Compound & Symmetry & System & Theory & Remark & Result \\
\hline
amorphous HfO₂/amorphous Al₂O₃ heterostructure & - & O atom (bonded to 2 Al at 1.75 to 1.76 Å and 1 Hf at 2.11 Å; 2.4 Å from the defect's centre; 0.9 Å into the amorphous Al2O3 from the interface) at interstitial H (charge -1; 0.2 Å into the amorphous HfO2 from the interface) in a stack & PBEsol ΔSCF on HSE06 geometries & atoms' shifts narrowly missed their lab check; one small model of the interface; includes a wider rearrangement of the stack & ΔBE(O 1s) vs. the interior mean of defect-free amorphous Al₂O₃ 0.12 eV; initial-state O 1s CLS vs. the mean line of the defect-free a-Al₂O₃ interior 0.21 eV; final-state contribution to the O 1s core-level shift relative to the mean line inside defect-free amorphous Al₂O₃ -0.09 eV \\
hexagonal La₂O₃(0001) hydroxylated to 10.0 OH groups/nm² & - & surface O atom (bonded to 3 La, and to Al of the adsorbate; 0.3 Å below the adsorbate-free surface's top heavy atom) beside the adsorbed product of the step O-AlMeCl* + H2O → O-AlCl(OH)* + CH4 (earlier: AlMe2Cl monomer binds at O-H and loses Me as CH4), θ = 0.83 nm⁻² & PBEsol ΔSCF on r²SCAN+rVV10 geometries & its lab check passed, but had no case like this; one of several forms of this termination; the surface is metastable, as it has a lower form; the substrate's O line converged slowly; the product may have lower forms; a little less sure, as it converged slowly & EB(O 1s) − EB(substrate O 1s) 0.65 eV \\
subsurface O interstitial at the Al-terminated Al₃Ti(110) surface & - & O coverage 5.7 atoms/nm² (4 per cell), most weakly bound atom at its most stable site 2.15–5 Å below the surface, the rest staying adsorbed & BEEF-vdW on rescaled rev-vdW-DF2 geometries & the same calculation in rev-vdW-DF2 missed its lab check on pure metals; reference state: metastable, as a structure with another adatom moved lies lower & energy with respect to surface-adsorbed O 1.64 eV \\
monoclinic HfO₂ & P2₁/c, no. 14 & (W_Hf + Oᵢ) complex, charge -1, spin 1/2, about C1 symmetry, nucleus: O with 1 W at 1.96 Å and 3 Hf at 2.18 to 2.83 Å, 1.96 Å from the atom with the most spin & hybrid DFT (HSE06) & - & smallest-magnitude principal value of the ¹⁷O hyperfine tensor 3.67 MHz; principal component of A(¹⁷O) with the second-largest magnitude 6.43 MHz; principal component of A(¹⁷O) with the largest absolute value -13.4 MHz; core correction A1c to the ¹⁷O Fermi-contact hyperfine coupling 2.31 MHz \\
(100) LiF & - & ligand transfer F* + PCl3 → Cl* + PFCl2, which hands Cl to a top Li atom (originally bonded to 5 F), periodic surface cell, 1.18 nm² in area & r²SCAN+rVV10 & not checked against measurements; the product has a lower form & energy of reaction between the separated reactants and the separated products 1.68 eV \\
O vacancy with 2 La in place of 2 Hf beside it near the interface of amorphous HfO2 on monolayer WS2 & - & depth in a-HfO₂ = 1.1 Å, relative to interface 1 & HSE06+D3(BJ) & one site in one model; a metastable level; a nearby site is lower; a lower state of another sort isn't counted; involves a charge at which the stack's own anions bond to each other; this method missed its lab check & defect level (+2/+1) above the valence band edge of monolayer WS₂ 0.69 eV \\
the aqueous cleavage of the Sn-N bond of SnF3-NHSn(OH)3 (a cluster model of the oxidised surface of a nitride of Sn) by HF2⁻ & - & 3 further explicit waters, etchant at 1 mol/L, a path on which the metal first binds the new group & ωB97M-V/C-PCM//B3LYP-D4 & this method missed its lab check; the metal has fewer neighbors than in many solids, so may react far more easily than its film; the metal may hold too few waters; ωB97M-V's barriers on metals are below measured ones; forms with a further bridge, which can be much lower, were left out & Gibbs free energy barrier at 25 °C (largest rise from the reactants or any preceding minimum) 105.5 kJ mol⁻¹; lg(k/s⁻¹) per bond from Eyring theory at 25 °C and c(etchant) = 1 mol/L -5.7 \\
cubic BAs & - & Sc_B center & DD-RSH-CAM & less sure for a partly filled d or f shell & (+1/0) defect level above the top of the valence band 0.25 eV; (+1/0) defect level below the bottom of the conduction band 1.55 eV \\
zinc-blende GaAs & - & Ta_Ga center, ground-state configuration in each charge state & DD-r²SCAN & - & defect relaxation volume for q = 0 8.1 Å3; formation energy sensitivity to equibiaxial tensile strain in the (001) plane for the defect with charge 0, ∂E_form/∂ε -43 meV/%; dE_f/dε (uniaxial stress ∥ [110], tensile ε > 0, q = 0) -21 meV/% \\
an extra Co atom in amorphous GeO2 & - & charge +3, Fermi level at mid-gap, mean over cells' lowest sites & r²SCAN+rVV10 on r²SCAN geometries & not checked against measurements; a learned potential made the glass & solution energy referenced to bulk Co 2.50 eV; E_sol (ref. free Co atom) -2.40 eV \\
O_i in a-Ga-Zn-O (Ga:Zn = 5:1) & - & mean value over the sites & HSE06 (relaxed in HSE06) + transition-state theory with r²SCAN prefactors & a learned potential made the glass; not checked against measurements; it may sooner change its charge at most sites; a lower hop is often missed & log₁₀ of the minimum-barrier O–O bond-hopping rate to another pair of O (per s), charge 0, at 100 °C -5.7; log₁₀ of the minimum-barrier O–O bond-hopping rate to another pair of O (per s), charge 0, at 250 °C -0.3; log₁₀ of the minimum-barrier O–O bond-hopping rate to another pair of O (per s), charge 0, at 400 °C 2.7 \\
diamond-cubic Ge & - & Ta_Ge center, defect charge +1, off-center Ta resembling an interstitial next to a vacancy, scattering by free carriers excluded, 1e20 defects per cm³ & PBEsol (partly with r²SCAN force constants) + T-matrix and Boltzmann transport & the same calculation in r2SCAN missed its lab check on dopants that give free carriers; from a small supercell, whose images affect the defect strongly; the host's gap nearly or wholly closes in this functional; the force constants are rough; sensitive to a small gap between the defect's levels & mean phonon relaxation rate due to defect scattering at 0.5 THz 0.23 ns⁻¹; mean phonon relaxation rate due to defect scattering at 1 THz 29 ns⁻¹; mean phonon relaxation rate due to defect scattering at 1.5 THz 49 ns⁻¹; mean phonon relaxation rate due to defect scattering at 2 THz 110 ns⁻¹; mean phonon relaxation rate due to defect scattering at 3 THz 140 ns⁻¹; mean phonon relaxation rate due to defect scattering at 4 THz 200 ns⁻¹ \\
decomposition of SiH₃CH₃* to CH₃* + SiH₃* on t-WSi₂(112) with Si termination and a precoverage of 12.9 O/nm² & - & slab area 1.24 × 10⁻¹⁴ cm² per cell & rev-vdW-DF2 & this method missed its lab check on clean surfaces' barriers; the surface itself rearranges; the layer rearranges into a higher form than its reference, and a lower one may exist; may include a further rebuilding of the surface; it binds differently on the clean surface & ETS(covered) − ETS(clean), both relative to the gas phase 2.03 eV \\
Cl dopant at the O site of amorphous Ga-Zn-O with cation ratio Ga:Zn = 1:1 & - & mean value over the sites & HISS & a learned potential made the glass; not checked against measurements & reaction energy Er for occupying the vacant O site from ½Cl₂ (charge state going from 0 to +1, electron chemical potential at the CBM, negative if downhill) -1.38 eV; reaction energy Er for occupying the vacant O site from ½Cl₂ (charge state going from +2 to +1, electron chemical potential at the CBM, negative if downhill) -3.29 eV \\
α-Al₂O₃ & - & (C_O + Zn_Al) complex, ground-state configuration in each charge state & DFT (r2SCAN) & the supercell may bias an open shell's anisotropy; not checked against measurements & change in formation energy per unit tensile biaxial strain in the (001) plane for charge state +2 with the Fermi level at the valence band maximum -157 meV/%; strain derivative of the defect formation energy for uniaxial stress along [100] (tensile strain positive), charge state +2, EF at the VBM, minimum over defect orientations -144 meV/%; max ∂E_form/∂ε for [100] uniaxial stress, tension positive, maximum taken over orientations, charge state q = +2, εF = VBM 32 meV/% \\
Br-terminated Si(100)-(2×1), one Br per dimer atom & - & etch step (*Si)2(*SiBr)SiBr + H(g) → (*Si)(*SiBr)SiHBr + *Si• (H• breaking the Si-Si back bond), periodic surface cell, 1.18 nm² in area & HSE06-D3(BJ)//r²SCAN+rVV10 & this method missed its lab check on barriers; semilocal DFT tends to lower or remove radicals' barriers; the saddle may be that of another motion & energy barrier from the adsorbed state 0.06 eV; TS energy relative to separated reactants 0.03 eV; activation energy of the reverse reaction 0.77 eV; overall activation barrier (maximum energy increase from any state to a subsequent one) 0.06 eV \\
cubic Y2O3 & Ia-3 & interstitial Ru, in the lowest form on its migration path & DFT-PBEsol & the supercell may bias an open shell's anisotropy; not checked against measurements & lowest principal value of the elastic dipole tensor for q = +1, EF = E_VBM (positive = expansive) 1.5 eV; P2 (principal elastic dipole components ordered P1 ≤ P2 ≤ P3, positive = expansive), q = +1, EF = E_VBM 7.3 eV; maximum principal elastic dipole, charge +1, EF − E_VBM = 0 (positive for expansion) 12.4 eV \\
the reaction Al(Me-amd)(C2H5)* → Al(Me-amd)* + C2H5* on Al/Cu-terminated θ-CuAl2(101) & - & Me-amd: N,N'-dimethylacetamidinate & harmonic transition-state theory on optB88-vdW//rev-vdW-DF2 & the same calculation in rev-vdW-DF2 missed its lab check on barriers & log10(k1/s⁻¹), forward step, T = 200 °C 5.7; log10(k1/s⁻¹), forward step, T = 300 °C 7.0; log10(k1/s⁻¹), forward step, T = 400 °C 7.9; log10 of the reverse rate constant in s⁻¹ at 300 °C, per site at unit coverages 9.7 \\
wurtzite-structure ZnO with 8.33% of its cation sites occupied by Ca & - & uniform switching path through layered-hexagonal, (0001) film, ε_biax = +2%, one quasirandom Zn₄₄Ca₄O₄₈ cell & r²SCAN+rVV10 & - & mean anion shift relative to the cation sublattice 1.051 Å; mean effective charge of an anion over its switching displacement -2.07 e \\
O_i point defect near the interface of a-Al₂O₃ on a-InGa₃Zn₂O₈ & - & 1.9 Å into the amorphous InGa3Zn2O8 from interface 1, bonded to 2 Ga + 1 Zn at charge +1, bonded to 1 Ga + 1 In + 1 Zn at charge -2 & DFT (r2SCAN) & one site in one model; a metastable level in HSE06; the glass itself may hold the carrier; includes a wider rearrangement of the stack; the defect moves or rebonds away from this site; not converged with the cell's size; its depth differs with its charge; the same calculation in HSE06 missed its lab check & ε(-1/-2) − E_VBM, a-InGa₃Zn₂O₈ 0.39 eV \\
amorphous In-Zn-O with In:Zn = 1:2 & - & O atom (bonded to 2 In and 2 Zn; 3.95 Å from the defect) at an O vacancy (charge +2; the missing O was bonded to 1 In and 3 Zn; nearest metals Zn at 1.6 Å, Zn at 2.2 Å, Zn at 2.2 Å, In at 3.2 Å and In at 3.3 Å) & DFT (r2SCAN) & not checked against measurements; a learned potential made the glass; includes a lasting rearrangement of the glass; without the cell's charged background, about 0.2 eV higher per unit of positive charge; with the core hole its sign may differ & O 1s binding energy shift in the initial-state approximation, relative to the O mean in the pristine film 0.10 eV; initial-state ΔBE(O 1s) vs. the same atom without the defect -0.28 eV \\
AlN(0001), with three F for every four top Al atoms, after replacing 3.0 N per nm² by 3 F each & - & reaction N(surface) + 3 HF(g) → 3 F(surface) + NH3(g), periodic surface cell, 1.00 nm² in area & rev-vdW-DF2//r²SCAN+rVV10 & not checked against measurements; a rebuilt layer, which a real surface needn't reach; the polar slab has an unscreened field & integral reaction energy at this coverage, averaged from zero coverage -4.22 eV; mean energy change of the reaction on going from 2.0 nm⁻² to this coverage -4.45 eV \\
the reaction AlH3(N(CH3)3)* → AlH2(N(CH3)3)* + H* on Al/Ir-terminated IrAl(110) precovered with 6.8 Cl per nm² & - & 1.02 nm² cell & optB88-vdW//rev-vdW-DF2 & the same calculation in rev-vdW-DF2 missed its lab check on clean surfaces' barriers; it may split as it lands; the saddle has no imaginary mode on a rigid slab & forward barrier Ea,fwd, referenced to the adsorbed reactant 0.08 eV \\
Zn at the Σ9 (114)[1-10] symmetric tilt grain boundary in fcc Ir & - & substituting for Ir 3.0 Å from the boundary plane, one solute atom per 1.25 nm² & DFT (r2SCAN) & this method missed its lab check & ΔE_seg (bulk Ir substitutional reference, negative = exothermic segregation) -0.27 eV \\